With transition-state theory on optB88-vdW//r²SCAN+rVV10, we obtain for the reaction C11H19O2* + H2 → Hthd + H* at a full inhibitor layer of 2,2,6,6-tetramethyl-3,5-heptanedione (enol) (bound by Hthd → C11H19O2* + ½ H2; 1.9 per nm²) on bare Ru(0001) (1.57 nm² cell, gas at 10 Pa) (remark: r2SCAN+rVV10 missed its lab check on layers' densities and losses; a barrierless path may exist; the loss may only thin the layer) a log10 of the net rate per site in s⁻¹ at 150 °C, for this reaction in the absence of competing ones of -1.2, a log10 of the net rate per site in s⁻¹ at 250 °C, for this reaction in the absence of competing ones of -0.6, a log10 of the net rate per site in s⁻¹ at 350 °C, for this reaction in the absence of competing ones of -0.2 and a log10 of the net rate per site in s⁻¹ at 450 °C, for this reaction in the absence of competing ones of 0.0.